Within GFN1-xTB (tight binding), monoclinic C2Ge3 (Cm) (remark: doubtful: it relaxed to a cell whose proportions differ from the given one's by over 8%) is found to have a volume of 14.6 Å3/atom.

Within GFN1-xTB (tight binding), Si3Ge7 (R3m) is found to have a volume of 23.6 Å3/atom.